DFT results

| formula | system | method | remark | d_min(Al–Ir), adsorbate Al to surface Ir [Å] | d_min(H–Ir), adsorbate H to surface Ir [Å] | intramolecular Al–N bond length of the adsorbed species [Å] | intramolecular C–N bond length of the adsorbed species [Å] | largest Al-H bond length inside the adsorbate [Å] |
|---|---|---|---|---|---|---|---|---|
| AlH3(N(CH3)3) adsorbed on Ir(111) precovered with 1.9 hfac per nm² | 1.61 nm² cell, hfac: hexafluoroacetylacetonate | rev-vdW-DF2 | it may split as it lands | 2.42 | 1.64 | 1.96 | 1.50 | 2.01 |